Simulation summary

We ran r²SCAN with spin–orbit coupling on K3Na2NpO6 (space group C2/m, monoclinic) and found that its valence-band spin splitting is 0.00 meV, its VB spin-splitting coefficient α is 0.00 eV Å, its conduction-band spin splitting is 0.00 meV and its coefficient α of the linear-in-k spin splitting in the conduction band is 0.00 eV Å.

When RhPt9Sn2 (space group P4/mmm, tetragonal) is calculated with r2SCAN meta-GGA, the site-resolved magnetic moment (Rh) is 1.30 μB.

We ran r2SCAN meta-GGA on LaYCu (space group I4mm) and found that its DOS at EF is 1.04 per eV per atom.

We ran r2SCAN meta-GGA on the 119Sn Mössbauer spectrum of Au4GaSn (space group Cmc2_1, orthorhombic) and found that its Sn isomer shift δ (vs. CaSnO3 or SnO2) is 2.56 mm/s, its quadrupole splitting (QS) at the Sn site is 0.62 mm/s, its electric field gradient Vzz at Sn is -7.40 ×10²¹ V/m² and its Sn-site field-gradient asymmetry parameter is 0.31.

When vanadomalayaite (CaVSiO5) is calculated with r²SCAN+U shifted to the HSE06 gap, the RI (589 nm, ⊥ bc plane) is 1.94, the refractive index for 589 nm light polarised parallel to the b-axis is 1.96 and the refractive index for 589 nm light polarised parallel to the c-axis is 2.32.

When Fr2LiPuI6 (space group Fm-3m, cubic) is calculated with r²SCAN+U, the site-resolved magnetic moment (Pu) is 4.92 μB.

We ran r2SCAN meta-GGA on Ba5Rh2Au (space group I4/mcm, tetragonal) and found that its nearest-neighbour spacing d(Rh–Rh) is 2.87 angstrom, its shortest Ba–Rh distance is 3.21 angstrom and its shortest Ba–Au distance is 3.61 angstrom.

When CuIrS2 (space group P1, triclinic) is calculated with r2SCAN meta-GGA, the average Bader volume of Cu is 14.4 Å3, the average Bader volume of Ir is 15.6 Å3 and the average Bader volume of S is 18.5 Å3.

We ran r2SCAN meta-GGA on BaMg2Au (space group Cmcm, orthorhombic) and found that its barium 5p occupation number per atom is 6.0, its occupied Ba 5p band center relative to the Fermi level is -14.12 eV, its gold 5d occupation number per atom is 9.8 and its occupied Au 5d band center relative to the Fermi level is -4.95 eV.

When YMg2Au4In (space group R-3m) is calculated with r2SCAN meta-GGA, the modulus of elasticity in shear is 28.7 GPa, the Young's modulus (Y) is 77.0 GPa, the Poisson's ratio ν is 0.34, the ρ is 10.8 g/cc, the bulk modulus B is 78.4 GPa and the AU is 1.2.

We ran HSE06 hybrid DFT on Tl4Ce3MnS8 (space group R-3m, rhombohedral) and found that its calculated energy band gap is 0.0 eV.

When CoCrRuO6 (space group P4_2nm, tetragonal) is calculated with r²SCAN+U, the E_form is -1.4 eV per atom.